Ni(100) with adsorbed BCl3 and no other surface species or termination layer, associative (non-dissociative) adsorption at 1.04 nm⁻² / rev-vdW-DF2 (remark: at best metastable, as a reacted form is lower in r2SCAN+rVV10) / shortest bond from adsorbate B to surface Ni: 2.06 Å
gaseous Hf(OMe)4(py), name: tetramethoxo(pyridine)hafnium / ωB97M-V//ωB97X-D3(BJ) (remark: not checked against measurements) / first vertical ionization energy: 9.11 eV / adiabatic IP: 7.92 eV / electron affinity E(optimized neutral) − E(optimized anion): 0.49 eV / VDE of the anion: 1.02 eV
gas-phase conversion of GeH3OCH3 to GeH2(OCH3)2 via protonolysis by CH3OH with release of H2 / PW6B95-D3(BJ)//ωB97X-D3(BJ) / ΔH of reaction at 298 K: -35.8 kJ/mol
homogeneous gas reaction in which Rh(CH2CHCH2)(CO)2 and In(CH3)3 swap ligands to yield Rh(CH3)(CO)2 and In(CH2CHCH2)(CH3)2 / transition-state theory with Eckart tunneling on ωB97M-V//ωB97X-D3(BJ) (remark: not checked against measurements; in ωB97M-V at 300 °C it's limited by the products' separation, so only an upper bound) / log10 k_HPL at 100 °C (k in cm³/molecule/s): -30.3 / log10 k_HPL at 200 °C (k in cm³/molecule/s): -25.6 / log10 k_HPL at 300 °C (k in cm³/molecule/s): -22.6 / log10 k_HPL at 400 °C (k in cm³/molecule/s): -20.6
Ru (P63/mmc), randomly distributed substitutional Cu on Ru sites, c = 6.2/100 per lattice site / r²SCAN on PBEsol geometries / DOS at EF: 0.80 states/(eV atom)
gas-phase oxygen transfer TaHCp2 + N2O → TaH(O)Cp2 + N2 / transition-state theory with Eckart tunneling on r²SCAN-D4//ωB97X-D3(BJ) (remark: the same calculation in ωB97M-V missed its lab check on rates; needs a change of spin, so may be far slower; another path, which needs no crossing of spins, may set the rate; overstated, as the saddle lies below the reactants; strong spin-orbit coupling is left out; a far lower saddle may exist) / log10 k_HPL (singlet pathway, T = 100 °C, k in cm³/molecule/s): -13.5 / log10 k_HPL (singlet pathway, T = 200 °C, k in cm³/molecule/s): -13.7 / log10 k_HPL (singlet pathway, T = 300 °C, k in cm³/molecule/s): -13.9 / log10 k_HPL (singlet pathway, T = 400 °C, k in cm³/molecule/s): -14.0
monoclinic ZrO2, hydrogen-niobium pair (H_i–Nb_Zr), global-minimum configuration found for each charge state / DFT-HSE06 (remark: not checked against measurements) / change in defect formation energy at -1.5% volumetric strain under hydrostatic deformation, charge state 0: -49 meV / change in defect formation energy at +1.5% volumetric strain under hydrostatic deformation, charge state 0: 51 meV / formation enthalpy change of the defect in charge state 0 with -2% equibiaxial strain in the (001) plane: 70 meV / formation enthalpy change of the defect in charge state 0 with +2% equibiaxial strain in the (001) plane: -33 meV / change in defect formation energy at -1% strain under uniaxial stress along [100], charge state 0: -10 meV / change in defect formation energy at +1% strain under uniaxial stress along [100], charge state 0: 9 meV
Si vacancy with added 3 H near the interface of pseudomorphic Si0.5Ge0.5 on Si(001), d_int = 3.4 Å (in Si, from interface #1) / DFT-HSE06 (remark: one site in one model) / net magnetic moment (spin only) in charge state 0: 1 Bohr magnetons / largest local magnetic moment by Hirshfeld analysis, on Si, charge state 0: 0.49 Bohr magnetons
gas-phase dissociation VO(OEt)3 → VO(OEt)2 + OEt / ωB97M-V//ωB97X-D3(BJ) (remark: not checked against measurements; a structure keeps a stray imaginary mode) / bond strength (BDE, 0 K): 3.38 eV
bare Rh(111) surface, ordered monolayer of the alcohol C8H18O (R-OH → RO* + ½ H2, R = octyl) / rev-vdW-DF2 (remark: not checked against measurements; a small difference, which magnifies errors) / grafting energy per additional molecule between grafting densities of 4.02 and 4.60 nm⁻² (negative = favourable): -0.5 eV / grafting energy per additional molecule between grafting densities of 4.60 and 5.36 nm⁻² (negative = favourable): -0.2 eV
Sr-doped antipolar orthorhombic Pbca Hf0.5Zr0.5O2 with 3.12% Sr on the cation sites and 1.56% charge-compensating O vacancies on the O sites, in-plane cell vectors of the polar phase's (111) plane scaled by +2% biaxial strain, own orientation of lowest energy, one special quasi-random Zr16Hf15SrO63 cell / DFT (LDA) (remark: not checked against measurements) / shortest lattice parameter of the pseudocubic cell: 5.035 Å / intermediate pseudocubic lattice parameter: 5.079 Å / max(apc, bpc, cpc): 5.250 Å
layered hexagonal (held flat) AlN with Zn on 12.5% of the cation sites and Ge on 12.5% of the cation sites, stress-free, one quasi-random Al36Zn6Ge6N48 cell / r²SCAN+rVV10 / average Bader charge per Al atom: 2.52 e / average Bader charge per Ge atom: 2.15 e / average Bader charge per Zn atom: 1.16 e / average Bader charge per N atom: -2.31 e
Al2O3 on 4H-SiC(0001), Al atom (bonded to 5 O at 1.88 to 2.05 Å; 4.1 Å from the defect's centre; 2.1 Å into the amorphous Al2O3 from the interface at the Si face (0001) of 4H-SiC) at interstitial H (charge +1; 4.0 Å into the amorphous Al2O3 from the interface at the Si face (0001) of 4H-SiC) in a stack / PBEsol ΔSCF on HSE06 geometries (remark: atoms' shifts narrowly missed their lab check; one small model of the interface; the frozen core made Al's shifts 12% off in test molecules) / Al 2p chemical shift from the average binding energy in the bulk-like region of the amorphous Al2O3 in the absence of the defect: 0.78 eV / initial-state Al 2p CLS vs. the mean line of the defect-free a-Al2O3 interior: 0.94 eV / Al 2p CLS, screening part (ref. mean line inside defect-free a-Al2O3): -0.16 eV
amorphous In-Ga-O with In:Ga = 1:5, O atom (neighbours Ga at 1.83 Å (which has 5 O), Ga at 2.00 Å (5 O), In at 2.08 Å (6 O); 2.41 Å from the defect) at interstitial H (charge -1; as H on metal; nearest metals Ga at 1.5 Å, Ga at 2.7 Å, Ga at 2.8 Å, Ga at 2.9 Å and Ga at 3.1 Å) / LAK ΔSCF on r²SCAN geometries (remark: not checked against measurements; a learned potential made the glass; usually not the lowest form at this charge; without the cell's charged background, about 0.2 eV higher per unit of positive charge) / O 1s binding energy relative to the average for oxygen in the defect-free film: -0.15 eV
PbZrO3 (Pbam), substitutional iron impurity at the zirconium site (FeZr) / DFT-r2SCAN / QTAIM charge of the Fe atom with the defect in the +3 charge state: 1.94 e / QTAIM charge of the Fe atom with the defect in the +1 charge state: 1.95 e / QTAIM charge of the Fe atom with the defect in the 0 charge state: 1.91 e / QTAIM charge of the Fe atom with the defect in the -1 charge state: 1.85 e / QTAIM charge of the Fe atom with the defect in the -2 charge state: 1.44 e / QTAIM charge of the Fe atom with the defect in the -3 charge state: 1.15 e
gaseous Ti(N(CH3)2)2(CH3)Cl / ωB97X-D3(BJ) / dipole moment μ: 3.64 D
Si, vacancy-selenium pair (VSi–SeSi), global-minimum configuration found for each charge state / DD-r²SCAN / ΔV_rel (q = +1, EF = EV): -10.3 Å3 / defect relaxation volume in charge state +1 at EF = E_CBM: -13.0 Å3 / (dE_f/dε_∥)_min over orientations, (001) biaxial strain, tension positive, q = +1, EF = E_VBM: 29 meV/% / biaxial strain coefficient of the defect formation energy ((001) plane, tensile positive), highest value over all orientations, charge state +1, Fermi energy at the valence-band edge: 183 meV/% / minimum ∂E_form/∂ε over orientations, uniaxial tension along [110] with lateral relaxation, charge state +1, Fermi level at Ev: -22 meV/% / maximum strain derivative of the defect formation energy over orientations, uniaxial tension along [110], charge state +1, Fermi level at the VBM: 193 meV/%
TaB2 (P6/mmm), interstitial O, most stable site, O next to 2 B, O taken from O2 gas / RPBE on rescaled r²SCAN geometries (remark: not checked against measurements; the real crystal is probably full of vacancies, unlike this ideal one) / E_sol (no ZPE): 1.89 eV / E_sol incl. r2SCAN ZPE: 1.97 eV
MgZnSe2 (P-4m2), platinum in an interstitial position (Pt_i), atomically ordered alloy / DD-RSH-CAM (remark: a lower state may be missing; spin-orbit coupling matters here, and is left out; less sure for a partly filled d or f shell; a charge may not be stable; this method missed its lab check) / (+1/+2) charge transition level above the VBM: 0.92 eV / (+1/+2) charge transition level below the CBM: 2.83 eV / (0/+1) charge transition level above the VBM: 1.12 eV / (0/+1) charge transition level below the CBM: 2.63 eV
amorphous In-Ga-Zn oxide (In:Ga:Zn = 1:2:1), Zn atom (bonded to 5 O; 3.04 Å from the defect) at an O vacancy holding one H (charge +1; as H on metal; the missing O was bonded to 1 In, 1 Ga and 1 Zn; nearest metals Ga at 1.8 Å, Zn at 2.3 Å, In at 2.6 Å, Ga at 3.2 Å and Zn at 3.3 Å) / DFT-r2SCAN (remark: such values missed their lab check; a learned potential made the glass) / ⁶⁷Zn NMR quadrupolar coupling parameter C_Q: 21.3 MHz / quadrupole asymmetry parameter η: 0.59
wurtzite GaN doped with 16.7% In on the cation sites, ε = -2% (biaxial), (0001) film, Ga40In8N48 SQS supercell, collective wurtzite-to-wurtzite inversion via the layered-hexagonal geometry / HSE06 on r²SCAN+rVV10 geometries (remark: not checked against measurements) / ferroelectric switching energy barrier: 632.4 meV per formula unit
Mo45Si30O25 as a non-crystalline solid, amorphized by a melt-quench cycle / DFT-PBEsol (remark: its elements have begun to separate, so it may depend on the cell's size; a learned potential made the glass) / DOS at EF: 0.46 states/(eV atom)
wurtzite GaN (P63mc), Ca on Ga's site next to a vacancy of Ga, net spin 1 μB at charge -1 and 2 μB at charge -2, in a metastable form at charge -2 / DFT-HSE06 (remark: one charge is never the lowest (negative U); the pair isn't bound at some charges; such energies were too low in their lab check) / optical ionization energy (vertical) for electron detrapping from charge -2: 1.10 eV / vertical emission energy for radiative hole capture at charge state -2: 2.11 eV
(0001) face of hexagonal-phase La2O3 after hydroxylation, with OH at an areal density of 10.0 nm⁻², surface O atom (bonded to H and 2 La, and to Zr of the adsorbate; level with the adsorbate-free surface's top heavy atom) beside the adsorbed product of the step O-H* + O-Zr(NEtMe)3* → (O)2Zr(NEtMe)2* + HNEtMe (earlier: Zr(NEtMe)4 binds at O-H and loses NEtMe as HNEtMe), at a coverage of 0.83/nm² / PBEsol ΔSCF on r²SCAN+rVV10 geometries (remark: its lab check passed, but had no case like this; one of several forms of this termination; the surface is metastable, as it has a lower form; the product may have lower forms; a little less sure, as it converged slowly) / O 1s core ionization energy (relative to the vacuum level of the surface with no adsorbate, calibrated using one experimental peak): 534.80 eV